Simulation summary

Ba3LaO4 in I4/mmm
functional: r2SCAN meta-GGA
density of states at the Fermi energy: 0.23 per eV per atom

Li7Sn3 in P21/m
functional: r2SCAN meta-GGA
density of states at the Fermi energy: 0.16 per eV per atom

Mg3ZnIn in C2/m
functional: r2SCAN meta-GGA
density of states at the Fermi energy: 0.33 per eV per atom

Ba2Pd4PtSb3 in P-4m2
functional: r2SCAN meta-GGA
density of states at the Fermi energy: 0.57 per eV per atom